First-principles data

amorphous-phase InGaZnO4, O atom (bonded to 1 In and 2 Zn; 3.62 Å from the defect) at interstitial H (charge +1; as a hydroxyl; nearest metals Zn at 2.5 Å, Ga at 2.5 Å, In at 2.6 Å, Zn at 2.6 Å and In at 2.9 Å); r2SCAN (remark: such values missed their lab check; a learned potential made the glass; includes a lasting rearrangement of the glass); ¹⁷O quadrupolar coupling constant C_Q 6.25 MHz; asymmetry parameter of the nuclear quadrupole interaction 0.65
amorphous Ga-Zn mixed oxide with a molar Ga-to-Zn ratio of 2:1, O atom (bonded to 3 Ga at 1.83 to 1.91 Å), defect-free quenched configuration #1; HSE06 on r²SCAN geometries (remark: such values missed their lab check; a learned potential made the glass); ¹⁷O quadrupolar coupling constant C_Q 5.22 MHz